Simulation summary

With GGA-PBE, we obtain for trigonal Zn2SeTe [P3m1] (-3.6% uniaxial strain along [0001], other dimensions held) a conduction-band effective mass of 0.10 mₑ.

With GGA-PBEsol, we obtain for monoclinic Al3Ga3In2N8 [Pm] a conduction-band effective mass of 0.18 mₑ.

Calculations on tetragonal InRbS2 [I-42d] (at 3 GPa) with LDA yield a conduction-band effective mass of 0.29 mₑ.

Calculations on BaSrZr2O6 [Amm2] with SCAN yield a conduction-band effective mass of 0.54 mₑ.

With GLLB-SC, we obtain for monoclinic MoHfGaAlO8 [Cm] (+1.2% biaxial strain in the (010) plane) (remark: doubtful) a conduction-band effective mass of 2.03 mₑ.

Calculations on monoclinic Si2GeO6 [C2] (-3% biaxial strain in the (001) plane, other dimensions held) with vdW-DF2 yield a conduction-band effective mass of 0.56 mₑ.

With GGA-PBE, we obtain for orthorhombic SnGeSi2O8 [Pmmm] (+0.75% shear strain between [100] and [001]) a conduction-band effective mass of 0.28 mₑ.

Calculations on cubic SnZrBa2O6 [Fm-3m] (at 2 GPa) with GGA-PBEsol yield a conduction-band effective mass of 0.46 mₑ.

With LDA, we obtain for monoclinic ZrHfO4 [P21/m] a conduction-band effective mass of 1.38 mₑ.

Calculations on trigonal Ga3Sc2YN6 [P3m1] with GGA-PBEsol yield a conduction-band effective mass of 0.39 mₑ.

Calculations on monoclinic Zn3MgO4 [Cm] (+4.5% biaxial strain in the (001) plane) with GGA-PBE yield a conduction-band effective mass of 0.19 mₑ.

Calculations on monoclinic Zn3Cd4MgO8 [Pm] (-2.4% uniaxial strain along [001]) with LDA yield a conduction-band effective mass of 0.09 mₑ.